First-principles data

| compound | space group | system | functional | result |
|---|---|---|---|---|
| radium nitrate | No. 2 | - | r2SCAN+rVV10 | formation energy -1.2 eV per atom |
| ScNiC2 | P4/nmm | (110) surface | the study of adsorption in HSE06+D4 (starting from r2SCAN's structures) | adsorption energy of H by HSE06+D4 -0.83 eV; adsorption energy of CO by HSE06+D4 -2.04 eV; adsorption energy of H less that of CO by HSE06+D4 1.20 eV |
| FeAu6HgBi4Sb12 | R-3 | - | r2SCAN meta-GGA | volume 26 Å³ per atom |
| AuRuTa2 | No. 51 | - | r2SCAN meta-GGA | formation energy -0.2 eV per atom |
| RuP2O6 | C2/c | - | r2SCAN+rVV10 | shear modulus 48 GPa; Young's modulus 120 GPa |
| ordered Cd0.8Zn0.2S | No. 156 | - | r2SCAN+rVV10 | formation energy -0.8 eV per atom |
| Y2LaS4 (130) surface | No. 63 | - | r2SCAN meta-GGA | work function 2.5 eV |
| MgK2Te2 (010) surface | No. 72 | - | HSE06, as a correction to r2SCAN+rVV10 | ionisation energy by HSE06 at the most stable face 4.55 eV; electron affinity by HSE06 1.29 eV |
| NaK2SiH3S2 | No. 108 | - | HSEsol | magnetic moment 0.0 μB per atom |
| La3Ca2N4 | No. 12 | neutral V_N defect, nitrogen-rich environment | r2SCAN meta-GGA | formation energy 2.5 eV |
| Sr21B6N20 | P2 | neutral N vacancy | r2SCAN meta-GGA | change of the net moment by a vacancy 1 μB |
| GaCuSi2P4 | No. 82 | - | r2SCAN meta-GGA | volume 18 Å³ per atom |
| OsRuSi2 | No. 4 | H_i defect | r2SCAN meta-GGA | volume that one added H atom takes up 3.2 Å³; change of the cell's net moment with one H atom added 0.99 μB |
| H2Si2C2O | No. 164 | - | HSE06 hybrid DFT | calculated band gap 4.7 eV |
| Nb2HfCa2Cs2O10 | No. 14 | - | r2SCAN meta-GGA | formation energy -3.1 eV per atom |
| Sn9CuIrK4 | No. 42 | - | r2SCAN+rVV10 | density 4.84 g/cm³; energy above competing phases 81 meV/atom; cohesive energy 3.30 eV/atom |
| zirconium orthogermanate | No. 88 | - | r2SCAN meta-GGA | density 6.02 g/cm³; energy above competing phases -15 meV/atom; cohesive energy 6.29 eV/atom |
| Tl4TiO4 | P42/n | - | DD-r2SCANH with spin-orbit coupling | calculated band gap 3.0 eV |
| Sn2Zn7Na2As8 | No. 6 | - | r2SCAN+rVV10 | elongation of the equilibrium shape 1.06; flatness of the equilibrium shape 1.25; share of the equilibrium shape on its main form of face 30 %; mean surface energy of the equilibrium shape 0.63 J/m²; formation energy of a 5 nm particle -0.162 eV per atom; sphericity of the equilibrium shape 0.91 |
| NaMgAl13Te20 | P1 | - | DD-RSH-CAM with spin-orbit coupling | calculated band gap 2.3 eV |
| Na3Li4SrAg2Mg2Te8 | Pm | (001) surface | r2SCAN meta-GGA | surface energy 0.2 J/m² |
| MoMg3O6 (10-17) surface | No. 146 | - | r2SCAN meta-GGA | surface energy 1.1 J/m² |
| Al2LiTe4 | No. 164 | - | r2SCAN+rVV10 | volume 30 Å³ per atom |
| ZnCd2Li6Si3Se12 (010) surface | No. 31 | against: water | band alignment (HSE06, as a correction to r2SCAN+rVV10) | margin for making hydrogen at pH 7 by HSE06 0.88 eV; margin for making oxygen at pH 7 by HSE06 0.92 eV; limiting margin for splitting neutral water by HSE06 at the most stable face 0.88 eV |